Simulation summary

the reaction Ti(N(CH3)2)Cl* → TiCl* + N(CH3)2* on Al-terminated Al3Ti(110) was studied in rev-vdW-DF2 (remark: the program warned about an electronic state), where its r(Ti···N) of the scissile bond in the transition structure equals 2.65 Å, its imaginary frequency of the transition state (magnitude, rigid slab) equals 140 cm-1, its transition-state net Bader charge of the adsorbate equals -0.70 e and its ZPE correction to E$_{a}$,fwd equals -0.04 eV.
Within rev-vdW-DF2, the reaction Ti(N(CH3)2)3(NH2)(Cp)* → Ti(N(CH3)2)2(NH2)(Cp)* + N(CH3)2* on N/Ti-terminated TiN(100) is found to have a r(Ti···N) of the scissile bond in the transition structure of 2.72 Å, an imaginary frequency of the transition state (magnitude, rigid slab) of 110 cm-1, a transition-state net Bader charge of the adsorbate of -0.70 e and a ZPE correction to E$_{a}$,fwd of -0.12 eV.
Within rev-vdW-DF2, the reaction Ti(N(CH3)2)* → Ti* + N(CH3)2* on Si-terminated C54-TiSi2(111) (remark: the saddle has no imaginary mode on a rigid slab; the surface itself rearranges) is found to have a r(Ti···N) of the scissile bond in the transition structure of 4.14 Å, a transition-state net Bader charge of the adsorbate of 0.23 e and a ZPE correction to E$_{a}$,fwd of 0.01 eV.
the reaction Ti(N(CH3)2)* + H* → Ti* + HN(CH3)2* on Al-terminated γ-TiAl(110) was studied in rev-vdW-DF2 (remark: the saddle is only one stage's, and another may be higher; DFT didn't follow the whole path), where its r(Ti···N) of the scissile bond in the transition structure equals 2.93 Å, its d$_{TS}$(N-H), forming bond equals 1.03 Å, its imaginary frequency of the transition state (magnitude, rigid slab) equals 74 cm-1, its transition-state net Bader charge of the adsorbate equals 0.42 e and its ZPE correction to E$_{a}$,fwd equals 0.15 eV.